Calculated properties

Formula  Symmetry  Functional  Remark  εs
hexagonal RbMnCl3  P63/mmc  r²SCAN+U+rVV10 and HSE06  has imaginary modes  9
BaSrMn2O6  P63/mmc  r²SCAN+U and HSE06  -  21
AgInGeSe4  I-4  r²SCAN and r²SCAN+rVV10  -  11
CoSb2S2O4F12  P-1  r²SCAN+U+rVV10 and HSE06  -  4
ZnSb2O6  P42/mnm  r2SCAN  -  12
SrMn(CO3)2  R-3  r²SCAN+U and HSE06  -  11
MgV5O10  P1  r²SCAN+U and HSE06  -  18
Sr2Cu(HSeO3)2(SeO3)2  P-1  r²SCAN and HSE06  -  7
chalcopyrite GaAs0.5P0.5  -  r2SCAN  -  12
Nb2Co2GaSb  I-42d  r2SCAN  -  34
Ag3Cu3P2S8  P1  r2SCAN  -  10
Na3Y(BO3)2  P21/c  r2SCAN  -  9
Zn2AlCr3Se8  R-3m  r²SCAN and PBEsol+U  -  14
Sr3HoRhO6  R-3c  r2SCAN  -  13
Ca2NiIrO6  P21/c  r²SCAN+U and HSE06  -  17
BaCrF4  I4/mcm  r²SCAN+U and HSE06  -  7